Calculated properties

Al (aluminium) in Fm-3m, In impurity on the (111) surface, In adsorbed at a terrace fcc site, one atom every 8.5 Å along the step direction, unreconstructed stepped (332) surface with 13.1 Å wide terraces separated by close-packed, {111}-microfaceted B steps / PBEsol (remark: not checked against measurements; on a coarse k-mesh) / site energy referenced to the most favourable on-terrace adatom site 0.04 eV
Ir (iridium) in Fm-3m, Mn impurity on the (111) surface, Mn adsorbed at a terrace fcc site, one atom every 8.1 Å along the step direction, unreconstructed stepped (332) surface with 12.5 Å wide terraces separated by close-packed, {111}-microfaceted B steps / PBEsol (remark: not checked against measurements; on a coarse k-mesh) / site energy referenced to the most favourable on-terrace adatom site 0.07 eV